DFT results

With HSE06, we obtain for the (11-20) surface of Zn2In2O5 (space group R3m) (3.4 Å film) an electron affinity of 4.1 eV.